Calculated properties

rev-vdW-DF2//r²SCAN+rVV10 run on CoCp(CO)2 adsorbed on amorphous Si3N4 with 4.3 NH2 and 4.3 NH per nm², adsorbed as the whole molecule, 0.86 per square nanometre (remark: not checked against measurements; one small patch, and a learned potential made the glass; the surface is metastable, as it has a lower form) finished: ΔE_ads (negative means binding) = -0.62 eV
r²SCAN+rVV10 run on HfCl4 on bare alpha-Al2O3(0001), adsorbed as the whole molecule, 0.73 per square nanometre (remark: not checked against measurements; at best metastable, as a reacted form is lower in r2SCAN+rVV10) finished: ΔE_ads (negative means binding) = -4.37 eV
r²SCAN+rVV10 run on O2 adsorbed on aminated monoclinic HfO2 (001) with surface densities of 3.8 bridging NH2 and 3.8 bridging OH per nm², adsorbed as the whole molecule, 0.95 per square nanometre (remark: not checked against measurements; the surface is metastable, as it has a lower form) finished: ΔE_ads (negative means binding) = -0.21 eV
HSE06-D3//r²SCAN+rVV10 run on SiH(NMe2)3 adsorbed on dried amorphous SiO2, with strained, exposed Si and 1.4 free OH per nm², adsorbed as the whole molecule, 0.69 per square nanometre (remark: the same calculation in r2SCAN+rVV10 missed its lab check; one small patch, and a learned potential made the glass; the surface is metastable, as it has a lower form; at best metastable, as a reacted form is lower in r2SCAN+rVV10) finished: ΔE_ads (negative means binding) = -1.75 eV
optB88-vdW//rev-vdW-DF2 run on Mo(PhEt)2 adsorbed on Mo(110) precovered with 4.6 CN per nm², 1.75 nm² cell, PhEt: ethylbenzene (remark: the same calculation in rev-vdW-DF2 missed its lab check on clean surfaces) finished: binding energy to the surface (negative if bound) = -1.77 eV, change in adsorption energy relative to the clean surface (positive = weaker binding) = 0.34 eV
rev-vdW-DF2 run on BuNH2 adsorbed on Co(0001), with a full layer of H in fcc hollows, adsorbed as the whole molecule, 1.19 per square nanometre (remark: not checked against measurements) finished: ΔE_ads (negative means binding) = -0.50 eV
r²SCAN+rVV10//rev-vdW-DF2 run on CH3CHCHC(CH3)O adsorbed on the Si-terminated CoSi2(111) surface (remark: the same calculation in rev-vdW-DF2 missed its lab check) finished: binding energy to the surface (negative if bound) = -2.07 eV, reaction energy to form it from the gases CH4, H2O and H2 = 4.01 eV
rev-vdW-DF2//r²SCAN+rVV10 run on CF4 at the mono-H-terminated Si(111) surface, one H per topmost Si, adsorbed as the whole molecule, 0.87 per square nanometre (remark: not checked against measurements) finished: ΔE_ads (negative means binding) = -0.11 eV
HSE06-D3//r²SCAN+rVV10 run on CH2 on bare TiO2 anatase (101), adsorbed as the whole molecule, 0.86 per square nanometre (remark: not checked against measurements) finished: ΔE_ads (negative means binding) = -3.19 eV
r²SCAN+rVV10//rev-vdW-DF2 run on Ti(N(CH3)2)2Cl2 adsorbed on Si-terminated C54-TiSi2(111) precovered with 17.6 Si per nm², slab cell with a surface area of 1.36 nm² (remark: the same calculation in rev-vdW-DF2 missed its lab check on clean surfaces; the surface itself rearranges; the layer rearranges into a lower form than its reference; the layer has a lower arrangement that the search missed; the search may have missed a lower arrangement of the layer) finished: binding energy to the surface (negative if bound) = -0.82 eV
HSE06-D3//r²SCAN+rVV10 run on GeCl4 on (2×1) Si0.5Ge0.5(100) with the dimer dangling bonds saturated by hydrogen, one H per dimer atom, adsorbed as the whole molecule, 0.82 per square nanometre (remark: not checked against measurements; one random arrangement of the alloy; at best metastable, as a reacted form is lower in r2SCAN+rVV10) finished: ΔE_ads (negative means binding) = -0.52 eV
r²SCAN+rVV10 run on Ru(acac)3 adsorbed on hydroxylated monoclinic ZrO2(-111), with 4.5 bridging OH per nm², adsorbed as the whole molecule, 0.56 per square nanometre (remark: not checked against measurements; partly dissociated, with a bond stretched by over 18%; a bond of the surface opens) finished: ΔE_ads (negative means binding) = -1.92 eV
RPBE//rev-vdW-DF2 run on MoOCl2/β-Mo2N(001) (mixed Mo/N termination) (remark: the same calculation in rev-vdW-DF2 missed its lab check; some starts fell apart, so it may be short-lived) finished: binding energy to the surface (negative if bound) = -3.25 eV, ΔE_form (ref. Mo(s), HCl(g), H2O(g), H2(g)) = -2.68 eV
rev-vdW-DF2 run on EtCOOH adsorbed on Ru(0001), with a full layer of H in fcc hollows, adsorbed as the whole molecule, 0.99 per square nanometre (remark: not checked against measurements) finished: ΔE_ads (negative means binding) = -0.38 eV
r²SCAN+rVV10 run on TaCl5/a-InGaZnO4 with 6.9 surface OH groups per nm², adsorbed as the whole molecule, 0.86 per square nanometre (remark: not checked against measurements; one small patch, and a learned potential made the glass; the surface is metastable, as it has a lower form; at best metastable, as a reacted form is lower in r2SCAN+rVV10; a bond of the surface opens) finished: ΔE_ads (negative means binding) = -2.84 eV
r²SCAN+rVV10 run on CH2F2/Ge(100)-p(2×2), clean surface with buckled dimers, adsorbed as the whole molecule, 0.78 per square nanometre (remark: this method missed its lab check) finished: ΔE_ads (negative means binding) = -0.33 eV